* LaYPt2 [Amm2]: HISS (remark: without LO-TO splitting) highest phonon wavenumber at q = 0 (without LO–TO splitting) 154 cm^-1
* monoclinic HfNb4 [C2/m, #12]: PET-OMat-S (machine-learned potential) (remark: without LO-TO splitting) highest phonon wavenumber at q = 0 (without LO–TO splitting) 167 cm^-1
* MgHgTe2 [I-42d]: HSE (remark: without LO-TO splitting) highest phonon wavenumber at q = 0 (without LO–TO splitting) 254 cm^-1
* orthorhombic RbKPdBr4 [Pmmm, #47], +2.25% [001]/[100] shear strain: r²SCAN (remark: without LO-TO splitting) highest phonon wavenumber at q = 0 (without LO–TO splitting) 245 cm^-1
* tetragonal Ru2PtGa4 [I4/mmm, #139]: HSE (remark: without LO-TO splitting) highest phonon wavenumber at q = 0 (without LO–TO splitting) 269 cm^-1
* trigonal HfZr2O6 [P-31m, #162]: MACE-MPA-0+D3(BJ) (machine-learned potential) (remark: without LO-TO splitting) highest phonon wavenumber at q = 0 (without LO–TO splitting) 720 cm^-1
* tetragonal WRu2Ni [I4/mmm, #139]: HISS (remark: without LO-TO splitting) highest phonon wavenumber at q = 0 (without LO–TO splitting) 250 cm^-1
* cubic lithium hexahydridoplatinate(IV) [Fm-3m, #225], +3.6% (001) biaxial strain: DFT-LDA (remark: without LO-TO splitting) highest phonon wavenumber at q = 0 (without LO–TO splitting) 2134 cm^-1
* monoclinic Ba3SrZn2P2Sb2 [Pm, #6], at the lattice parameters of Ba3SrZn2As2Sb2: PET-OMat-S (machine-learned potential) (remark: without LO-TO splitting) highest phonon wavenumber at q = 0 (without LO–TO splitting) 324 cm^-1
* triclinic BaB2ZrS3O3 [P1, #1]: PBE0-1/3 (remark: without LO-TO splitting) highest phonon wavenumber at q = 0 (without LO–TO splitting) 1278 cm^-1
* rhombohedral In5Al2P4As3 [R3m, #160], (0001) plane strained biaxially by +2.4%, remaining dimensions unchanged: r²SCAN (remark: without LO-TO splitting) highest phonon wavenumber at q = 0 (without LO–TO splitting) 422 cm^-1
* In2Ga2AlAs5 [R3m]: GGA-PBEsol (remark: without LO-TO splitting) highest phonon wavenumber at q = 0 (without LO–TO splitting) 356 cm^-1
* orthorhombic Hg2SSe [Pmn2_1, #31]: PET-OMat-S (machine-learned potential) (remark: without LO-TO splitting) highest phonon wavenumber at q = 0 (without LO–TO splitting) 237 cm^-1
* monoclinic LaY3Pd4O10 [Pm, #6], -2.4% (001) biaxial strain: r²SCAN (remark: without LO-TO splitting) highest phonon wavenumber at q = 0 (without LO–TO splitting) 639 cm^-1
* rhombohedral CsBiIn2Br6 [R3, #146]: HISS (remark: without LO-TO splitting) highest phonon wavenumber at q = 0 (without LO–TO splitting) 154 cm^-1
* MgCdZn2S4 [P-42m], +1% biaxial strain in the (001) plane: r²SCAN (remark: without LO-TO splitting) highest phonon wavenumber at q = 0 (without LO–TO splitting) 351 cm^-1